Calculations on a substrate-free Hf₀.₅Zr₀.₅O₂ film with a thickness of 6 cation layers, cut parallel to the (001) plane of the polar Pca21 crystal (c polar axis, Hf and Zr ordered in alternate planes, 1×2 lateral cell, 2 pairs of OH⁻ (positive face) and H⁺ (negative face), 2 Nd at Hf sites plus 1 O vacancy per 53 Å² cell, dopants in the surface cation layer of the positive face) with LDA on r²SCAN+rVV10 geometries (remark: not checked against measurements; includes a lasting rearrangement of the host) yield a solution energy (taking up hexagonal Nd2O3 and giving off monoclinic HfO2) of -0.617 eV per Nd.